r²SCAN run on Ta (space group P42/mnm), interstitial H (H_i), another low site, H next to 4 Ta, 1.87 Å from the nearest ideal Ta site finished: shortest H-Ta interatomic distance = 1.92 angstrom